With LDA+U, we obtain for UK2Br6 (space group Fm-3m) (remark: doubtful) a calculated electronic band gap of 0.0 eV. Calculations on Al7PAs4Sb2 (space group R3m) with BEEF-vdW yield a formation energy of -0.4 eV atom⁻¹. With HSE06, we obtain for Cu13Pd2 (space group P-1) (-1.5% biaxial strain parallel to (001)) an average DOS within approximately ±0.4 eV of the Fermi level of 0.246 states/eV per atom. Calculations on MoRaF6 (space group R-3m) with mBEEF yield a largest on-site spin moment of 1.772 μB. Calculations on In6N2P3As (space group Cm) with PET-OMat-S (machine-learned potential) yield a G_VRH of 31.21 GPa, a Young's modulus (Voigt–Reuss–Hill average) of 81.23 GPa, a Poisson's ratio ν_H in the Hill approximation of 0.301, a calculated Vickers hardness (empirical relation) of 4.712 GPa, an aggregate compressional wave velocity V_P of 4.540 km/s and an aggregate shear-wave velocity V_S of 2.420 km/s. Calculations on GaMnZrC (space group P-6m2) with r2SCAN (remark: doubtful) yield a cell volume per atom of 14 Å3/atom. Calculations on Ni2FeMn (space group Pmmm) with MEAM (force field) (remark: not the ground state) yield a cell volume per atom of 12 Å3/atom. Calculations on Cu8W (space group I4/mmm) (in the WIr8 lattice) with r2SCAN yield an average DOS within approximately ±0.2 eV of the Fermi level of 0.694 states/eV per atom. With PBEsol, we obtain for OsKO3 (space group Pm-3m) a Poisson's ratio ν_H in the Hill approximation of 0.278, an aggregate compressional wave velocity V_P of 6.805 km/s, an aggregate shear-wave velocity V_S of 3.773 km/s and an elastic Debye temperature θ_D of 552.8 K. With HSE06, we obtain for InAuSe2 (space group I-42d) a cell volume per atom of 28 Å3/atom. With HSE06, we obtain for Ni2AuCuCo (space group P4mm) (+0.8% biaxial strain parallel to (001)) a calculated electronic band gap of 0.0 eV. Calculations on Hg2Cd5Te7 (space group R3m) with vdW-DF-C09 yield a calculated electronic band gap of 0.2 eV. With r2SCAN, we obtain for IrHf2Ge2 (space group P4/mbm) (in the Ta2IrGe2 lattice) a mean NN distance of 2.515 Å and an average distance from the Hf site to its 15 nearest neighbors of 3.008 Å. With r²SCAN+D3(BJ)-ATM, we obtain for InSc2S (space group R-3m) (-1.5% uniaxial deformation along [1-100]) an average DOS within approximately ±0.2 eV of the Fermi level of 0.481 states/eV per atom, an average band velocity magnitude at E_F of 4.157 10⁵ m/s, a ΔE vs. the undeformed cell of 1.394 meV per atom and a uniaxial stress σ (positive in tension) of -1.533 GPa. With rVV10, we obtain for C2H8Cl2N4S2Zn (space group P-1) a cell volume per atom of 13 Å3/atom. With PET-OMAD-S (machine-learned potential), we obtain for InGeP (space group P63mc) a cell volume per atom of 21 Å3/atom. With MACE-MPA-0 (machine-learned potential), we obtain for PbB2Se4 (space group I422) a second-order elastic constant C44 of 17.19 GPa, a Poisson's ratio ν_H in the Hill approximation of 0.301, an aggregate compressional wave velocity V_P of 3.479 km/s, an aggregate shear-wave velocity V_S of 1.857 km/s and an elastic Debye temperature θ_D of 215.9 K. Calculations on CoSc2Mg2 (space group I4/mmm) (external pressure of 4 GPa) with LAK yield a cell volume per atom of 20 Å3/atom. Calculations on RuNi5Cu2 (space group P-6m2) with r2SCAN (remark: doubtful: it includes the strain energy of another functional's geometry) yield a formation energy of 0.1 eV atom⁻¹. With SOGGA11, we obtain for Sr2Mn3Bi2O2 (space group I4/mmm) (no spin) (remark: doubtful: it includes the strain energy of another functional's geometry) an energy relative to the FM-initialized state of 616.1 meV per Mn atom. With PBEsol, we obtain for HgMg3S3Se (space group Amm2) a K_0 of 56 GPa. Calculations on AgCoW2 (space group Pmm2) (external pressure of 8 GPa) with revTPSS yield an average DOS within approximately ±0.2 eV of the Fermi level of 0.791 states/eV per atom and an average band velocity magnitude at E_F of 3.359 10⁵ m/s. Calculations on PtRhTa2 (space group Cmmm) with PBEsol yield an average DOS within approximately ±0.2 eV of the Fermi level of 0.676 states/eV per atom, an average band velocity magnitude at E_F of 5.726 10⁵ m/s, a G_VRH of 113.4 GPa, a Young's modulus (Voigt–Reuss–Hill average) of 297.8 GPa, a Poisson's ratio ν_H in the Hill approximation of 0.313 and an aggregate compressional wave velocity V_P of 4.881 km/s. Calculations on TaNi7 (space group Fm-3m) (-3% uniaxial strain along [110]) with PBEsol (remark: doubtful) yield a magnetic moment per atom of 0.1 μ_B/atom. With WC, we obtain for V2Ni2Si3Ge (space group P4mm) an average DOS within approximately ±0.2 eV of the Fermi level of 0.683 states/eV per atom. Calculations on ZnPb2MgS4 (space group I-4) with PET-OMat-S (machine-learned potential) (remark: doubtful: it relaxed to a cell whose proportions differ from the given one's by over 8%) yield a second-order elastic constant C11 of 58.12 GPa, a second-order elastic constant C12 of 43.80 GPa, a second-order elastic constant C13 of 41.19 GPa, a second-order elastic constant C33 of 43.57 GPa and a second-order elastic constant C44 of 1.81 GPa. Calculations on W3Se3S2Te (space group Cm) with PBEsol yield a directionally averaged hole effective mass (harmonic mean) of 0.910 m0. With r2SCAN, we obtain for scheelite-type CaSeO4 a cell volume per atom of 12 Å3/atom. Calculations on ZrN2O6F2 (space group P-3m1) with SevenNet-0+D3(BJ) (machine-learned potential) (remark: without LO-TO splitting) yield a highest-frequency Γ mode without LO–TO splitting of 1093 1/cm. Calculations on Na3TaF8 (space group C2/c) (-2% biaxial strain in the (100) plane) with evGW0@r²SCAN yield a calculated electronic band gap of 10.1 eV. With r²SCAN+D3(BJ), we obtain for PbCa2Cl6 (space group P-31m) a cell volume per atom of 29 Å3/atom. With rev-vdW-DF2, we obtain for VNbI6 (space group P-31m) (-1.5% uniaxial deformation along [11-20]) (remark: doubtful: the cell isn't fully relaxed) a magnetic moment per atom of 0.4 μ_B/atom.